Computed values

Formula	Symmetry	Method	Result
NbS2ICl	P-1	r2SCAN+rVV10	volume per atom 25.2 Å3/atom
Na5CuOTe2	P4mm, No. 99	hybrid DFT (HSE06)	calculated VBM–CBM gap 2.16 eV